{"compound": "Lu2Mo4O15", "space_group": "P21/c", "system": "interstitial P", "method": "r2SCAN, against HSE06's band edges", "donor level below the CBM [eV]": 0.73, "acceptor level above the VBM [eV]": 4.25, "trap depth of the deepest defect level, relative to the nearest band edge [eV]": 2.34}